{"compound": "Mg diffusion along the coincidence interface of Al(111) with Ti-terminated TiN(111)", "system": "matched at 13:12 surface cells, rotated by 16.1°, TiN strained by -1.7% and -1.7%", "method": "RPBE", "remark": "the same calculation in r2SCAN missed its lab check; an idealized interface", "diffusion barrier of the Mg_AlV_Al pair along [-101] [eV]": 0.63, "diffusion barrier of the Mg_AlV_Al pair along [1-21] [eV]": 0.63}